{"formula": "Nb₂TiMoC₄", "sg": "I-4m2", "case": "silver-for-molybdenum substitution (Ag(Mo)), 1 in 4", "xc": "r²SCAN", "density of states within about 0.4 eV of the Fermi level [states/eV per atom]": 0.399}
{"formula": "Y₂CdGe₂", "sg": "P4/mbm", "case": "zinc-for-cadmium substitution (Zn(Cd)), 1 in 6", "xc": "r²SCAN", "density of states within about 0.4 eV of the Fermi level [states/eV per atom]": 0.271}
{"formula": "Ca₂Ir₄Ga₃Sn", "sg": "P-4m2", "case": "neutral calcium-on-gallium antisite defect (Ca(Ga)) (4-fold site), 30-atom cell", "xc": "r²SCAN", "density of states within about 0.4 eV of the Fermi level [states/eV per atom]": 0.373}
{"formula": "NiSi", "sg": "Pmmn", "xc": "r2SCAN+SOC", "density of states within about 0.4 eV of the Fermi level [states/eV per atom]": 0.260}
{"formula": "ZrCuGa", "sg": "P-6m2", "case": "Hf substituting for Zr (site 1 of 2), 1 in 12", "xc": "HSE", "density of states within about 0.4 eV of the Fermi level [states/eV per atom]": 0.310}
{"formula": "Ti₄BiN₂S", "sg": "P-6m2", "case": "tin-for-titanium substitution (Sn(Ti)) (site 1 of 2), 1 in 16", "xc": "LDA", "density of states within about 0.4 eV of the Fermi level [states/eV per atom]": 0.546}
{"formula": "Sn₂Ge₃C", "sg": "Cm", "case": "neutral carbon vacancy (V(C)), 30-atom cell", "xc": "r²SCAN", "density of states within about 0.4 eV of the Fermi level [states/eV per atom]": 0.235}
{"formula": "Sr₂PdNiAs₄", "sg": "Pm", "xc": "r²SCAN", "density of states within about 0.4 eV of the Fermi level [states/eV per atom]": 0.371}
{"formula": "BaGa", "sg": "P6₃/mmc", "case": "neutral gallium-on-barium antisite defect (Ga(Ba)), 24-atom cell", "xc": "r²SCAN", "remark": "doubtful", "density of states within about 0.4 eV of the Fermi level [states/eV per atom]": 0.709}
{"formula": "Cr", "sg": "Pm-3n", "case": "Ti substituting for Cr (14-fold site), 1 in 32", "xc": "r2SCAN-L", "density of states within about 0.4 eV of the Fermi level [states/eV per atom]": 0.811}
{"formula": "Ir₃Sn₇", "sg": "Im-3m", "case": "nickel-for-iridium substitution (Ni(Ir)), 1 in 12", "xc": "HSE", "density of states within about 0.4 eV of the Fermi level [states/eV per atom]": 0.208}
{"formula": "TaZrS₄", "sg": "P2/m", "case": "phosphorus-for-sulfur substitution (P(S)) (next to 2 Ta and 1 Zr), 1 in 16", "xc": "optB88-vdW", "remark": "doubtful: the average over energy may be far from the value at the Fermi level itself, and can even change the other way", "density of states within about 0.4 eV of the Fermi level [states/eV per atom]": 0.361}
{"formula": "L12 TiCo₃", "xc": "SOGGA11", "remark": "doubtful", "density of states within about 0.4 eV of the Fermi level [states/eV per atom]": 1.493, "spin polarisation near the Fermi level [%]": -0.90, "largest spin moment on one atom [μB]": 0.017}
{"formula": "KNaCd₂BiSb", "sg": "Cm", "xc": "OFR2", "density of states within about 0.4 eV of the Fermi level [states/eV per atom]": 0.101}
{"formula": "Pt₄Cu₃Al₃", "sg": "P1", "case": "neutral platinum vacancy (V(Pt)) (next to 3 Al, 5 Cu and 3 Pt), 30-atom cell", "xc": "GGA-PBEsol", "density of states within about 0.4 eV of the Fermi level [states/eV per atom]": 0.394}
{"formula": "PdAu4Ag5", "sg": "P4/mmm", "xc": "r²SCAN", "density of states within about 0.4 eV of the Fermi level [states/eV per atom]": 0.308}
{"formula": "Sn₆CGe₅", "sg": "P1", "case": "silicon-for-germanium substitution (Si(Ge)) (site 5 of 5), 1 in 10", "xc": "rMS-RPBEl", "density of states within about 0.4 eV of the Fermi level [states/eV per atom]": 0.180}
{"formula": "CaRhAsF", "sg": "P4/nmm", "case": "neutral calcium vacancy (V(Ca)), 32-atom cell", "xc": "r²SCAN", "density of states within about 0.4 eV of the Fermi level [states/eV per atom]": 0.334}
{"formula": "CuAg₆Pd₅Sn₄", "sg": "Fmm2", "xc": "GGA-PBEsol", "density of states within about 0.4 eV of the Fermi level [states/eV per atom]": 0.367, "energy of mixing from Cu3Ag3Sn2 and Ag3Pd3Sn2 in the Pmm2 structure [meV/atom]": -13.03}
{"formula": "Y₂Pd₆In", "sg": "P-3m1", "xc": "LDA+U+SOC", "density of states within about 0.4 eV of the Fermi level [states/eV per atom]": 0.386}
{"formula": "Ru3AuAl4", "sg": "Pmmm", "case": "Ge substituting for Al (next to 6 Al and 8 Ru), 1 in 16", "xc": "HSE", "density of states within about 0.4 eV of the Fermi level [states/eV per atom]": 0.135}
{"formula": "Nb₂TiVO₈", "sg": "Imm2", "case": "fluorine-for-oxygen substitution (F(O)) (site 1 of 4), 1 in 24", "xc": "r²SCAN", "density of states within about 0.4 eV of the Fermi level [states/eV per atom]": 0.312, "spin polarisation near the Fermi level [%]": 65.84, "net spin moment of the cell [μB]": 10, "largest spin moment on one atom [μB]": 1.955}
{"formula": "fluorite-type platinum dialuminide", "case": "lithium-for-aluminum substitution (Li(Al)), 1 in 16", "xc": "r²SCAN", "density of states within about 0.4 eV of the Fermi level [states/eV per atom]": 0.375}
{"formula": "CaPd₃Si₂", "sg": "Imm2", "xc": "optB88-vdW", "density of states within about 0.4 eV of the Fermi level [states/eV per atom]": 0.371}
{"formula": "CrMnO₂F₂", "sg": "Cmmm", "xc": "r²SCAN", "density of states within about 0.4 eV of the Fermi level [states/eV per atom]": 0.115, "spin polarisation near the Fermi level [%]": 100, "largest spin moment on one atom [μB]": 3.482}
{"formula": "ordered Nb₃Al₀.₅Ga₀.₅", "sg": "Pm-3", "case": "neutral niobium vacancy (V(Nb)), 32-atom cell", "xc": "GGA-PBEsol", "density of states within about 0.4 eV of the Fermi level [states/eV per atom]": 1.125}
{"formula": "Mg₂Pt₃Si", "sg": "R-3m", "xc": "optB88-vdW", "remark": "doubtful: the average over energy may be far from the value at the Fermi level itself, and can even change the other way", "density of states within about 0.4 eV of the Fermi level [states/eV per atom]": 0.259}
{"formula": "CuAl₇", "sg": "Fm-3m", "case": "neutral aluminum vacancy (V(Al)) (next to 10 Al and 2 Cu), 64-atom cell", "xc": "r2SCAN+D3(BJ)-ATM", "density of states within about 0.4 eV of the Fermi level [states/eV per atom]": 0.365}
{"formula": "MoVS₃Se", "sg": "Pmm2", "case": "neutral sulfur-on-selenium antisite defect (S(Se)), 24-atom cell", "xc": "rVV10", "density of states within about 0.4 eV of the Fermi level [states/eV per atom]": 0.576}
{"formula": "spinel copper cobaltite", "xc": "HSE", "density of states within about 0.4 eV of the Fermi level [states/eV per atom]": 0.000, "largest spin moment on one atom [μB]": 0.787}
{"formula": "GeSi3C3Sn", "sg": "Pm", "xc": "optPBE-vdW", "density of states within about 0.4 eV of the Fermi level [states/eV per atom]": 0.086}
{"formula": "Pd₂AuAgSn₄", "sg": "P-3m1", "case": "neutral interstitial carbon (Cᵢ), 32-atom cell", "xc": "BEEF-vdW", "density of states within about 0.4 eV of the Fermi level [states/eV per atom]": 0.391}